Calculated properties

TiRuZn4 (space group F-43m) by DFT-r2SCAN => mean Bader basin volume (Ti) 10.8 Å³, mean Bader basin volume (Ru) 19.9 Å³, mean Bader basin volume (Zn) 12.7 Å³
Gd2Co7-type Y2Ni7 by DFT-r2SCAN => mean Bader basin volume (Y) 14.2 Å³, mean Bader basin volume (Ni) 13.7 Å³